Calculated properties

| Crystal | Case | Theory | Remark | Result |
|---|---|---|---|---|
| O$_3$ on unpassivated GaAs(110) | intact molecule, surface coverage 0.74 nm^-2 | HSE06-D3//r2SCAN+rVV10 | the same calculation in r2SCAN+rVV10 missed its lab check; at best metastable, as a reacted form is lower in r2SCAN+rVV10; a bond of the surface opens | adsorption energy (negative if bound) -2.15 eV |
| amorphous InGaZnO4 of low density (5.53 g/cm³) | In atom (bonded to 5 O; to 6 O without the defect; 2.52 Å from the defect) at interstitial H (charge -1; as a hydroxyl; nearest metals Zn at 2.4 Å, In at 2.5 Å, In at 2.5 Å, In at 2.6 Å and Ga at 2.9 Å) | LAK on r2SCAN geometries | such values missed their lab check, which had only other elements; a learned potential made the glass; it may ionize in a larger cell; metals trap two of the electrons, and in HSE06 such forms are almost never as stable as charge +1 | quadrupole coupling C_Q of ¹¹⁵In 280 MHz |